Simulation summary

Q: What does PET-OMat-S (machine-learned potential) give for the (10-10) surface of HfIrGe (P63mc) (11.0 Å film) (remark: doubtful: the cells may differ in a second way, such as a distortion that only some of them made, so their differences needn't come from the stated change)?
A: The surface formation energy is 1.73 J/m².

Task: estimate the HSE06 result for the (11-20) face of ordered Cs0.8K0.2H (No. 166) (6.5 Å film).
Answer: surface formation energy 0.22 J/m²

Q: What does HSE06 give for the (1 0 0) face of MnMg3O4 (No. 139) (4.3 Å film) (remark: not the ground state)?
A: The surface formation energy is 0.84 J/m².

Task: estimate the HSE06 result for the (11-20) surface of KBiS2 (P-3m1) (8.1 Å film).
Answer: surface formation energy 0.28 J/m²

Task: estimate the HSE06 result for the (001) surface of Mg4YPt2 (P42/mnm) (4.4 Å film) (remark: doubtful: it includes the strain energy of another functional's geometry).
Answer: surface formation energy 1.08 J/m²

Q: What does BLYP give for the (1 0 0) face of Cu2GeSSe2 (No. 36) (11.5 Å film) (remark: doubtful: it includes the strain energy of another functional's geometry)?
A: The surface formation energy is 0.10 J/m².

Task: estimate the r2SCAN result for the (10-10) surface of LiInSe2 (R-3m) (6.7 Å film) (remark: doubtful: it includes the strain energy of another functional's geometry).
Answer: surface formation energy 0.45 J/m²

Task: estimate the HSE06 result for the (0001) face of Cu3Ag2 (No. 166) (10.7 Å film) (remark: doubtful: it includes the strain energy of another functional's geometry).
Answer: surface formation energy 0.72 J/m²

Q: What does LDA give for the (1 0 0) face of TaTi (No. 129) (8.2 Å film) (remark: doubtful: it includes the strain energy of another functional's geometry)?
A: The surface formation energy is 2.25 J/m².

Task: estimate the LDA result for the (1 0 0) face of Co2Sc2Si (No. 71) (7.5 Å film) (remark: doubtful: it includes the strain energy of another functional's geometry).
Answer: surface formation energy 2.13 J/m²

Task: estimate the GAM result for the (1 1 1) face of Cs2PoI6 (No. 225) (13.5 Å film).
Answer: surface formation energy 0.06 J/m²

Q: What does r2SCAN give for the (11-20) surface of BaCuZn2 (R3m) (4.3 Å film)?
A: The surface formation energy is 0.77 J/m².

Q: What does PET-OMAD-S (machine-learned potential) give for the (110) surface of TiRu2Ge (Fm-3m) (8.5 Å film)?
A: The surface formation energy is 2.37 J/m².

Task: estimate the PBEsol result for the (0 1 0) face of VTiO4 (No. 11) (3.7 Å film).
Answer: surface formation energy 0.33 J/m²

Q: What does r2SCAN+rVV10 give for the (11-20) surface of GaB3N3P (P3m1) (5.8 Å film)?
A: The surface formation energy is -0.56 J/m².

Task: estimate the PET-MAD-S 1.6+D3(BJ) (machine-learned potential) result for the (1 1 0) face of InSnAgSe3 (No. 63) (11.3 Å film).
Answer: surface formation energy 0.51 J/m²

Q: What does r2SCAN give for the (11-20) surface of BaCo2F6 (P-31m) (5.3 Å film)?
A: The surface formation energy is 0.48 J/m².

Task: estimate the optB86b-vdW result for the (1 0 0) face of Bi2HgSn2 (No. 127) (12.9 Å film) (remark: doubtful: it includes the strain energy of another functional's geometry).
Answer: surface formation energy 0.44 J/m²

Q: What does PBEsol give for the (100) surface of NbVB (I4/mmm) (8.2 Å film)?
A: The surface formation energy is 3.51 J/m².

Q: What does PBEsol give for the (11-20) surface of BaNiSn2 (R-3m) (4.3 Å film)?
A: The surface formation energy is 0.79 J/m².

Task: estimate the PBEsol result for the (11-20) face of KNCO (No. 160) (6.2 Å film).
Answer: surface formation energy 0.18 J/m²

Q: What does PBEsol give for the (0 0 1) face of PdFeSb4 (No. 14) (9.6 Å film)?
A: The surface formation energy is 0.53 J/m².

Q: What does r2SCAN+rVV10 give for the (10-10) surface of Ru3Ir2Co (P-3m1) (9.2 Å film) (remark: doubtful: it includes the strain energy of another functional's geometry)?
A: The surface formation energy is 3.35 J/m².

Task: estimate the mBEEF result for the (100) surface of CuAl2-type Ta2Ni (I4/mcm) (6.2 Å film) (remark: doubtful: it includes the strain energy of another functional's geometry).
Answer: surface formation energy 2.83 J/m²

Task: estimate the rev-vdW-DF2 result for the (0 0 1) face of V3SiC (No. 62) (5.6 Å film) (remark: doubtful: it includes the strain energy of another functional's geometry).
Answer: surface formation energy 3.04 J/m²

Task: estimate the r2SCAN result for the (1 0 0) face of NbZrSb (No. 62) (7.3 Å film).
Answer: surface formation energy 2.17 J/m²

Task: estimate the r2SCAN result for the (1 1 0) face of AlCoIrTi (No. 99) (10.6 Å film).
Answer: surface formation energy 1.73 J/m²

Task: estimate the PBEsol result for the (1 1 0) face of CdMgSSe (No. 123) (13.6 Å film).
Answer: surface formation energy 0.31 J/m²

Task: estimate the r2SCAN result for the (0 0 1) face of UAsS (No. 129) (7.9 Å film).
Answer: surface formation energy 0.58 J/m²

Task: estimate the PET-OMat-S+D3(BJ) (machine-learned potential) result for the (1 0 0) face of ordered GaAs0.8Sb0.2 (No. 82) (9.1 Å film).
Answer: surface formation energy 0.94 J/m²

Q: What does HSE06 give for the (001) surface of Pt3Ge2Si2 (C2/m) (5.0 Å film) (remark: doubtful: it includes the strain energy of another functional's geometry)?
A: The surface formation energy is 1.11 J/m².

Task: estimate the BEEF-vdW result for the (0 1 0) face of Nb3B4 (No. 71) (8.2 Å film) (remark: doubtful: it includes the strain energy of another functional's geometry).
Answer: surface formation energy 3.84 J/m²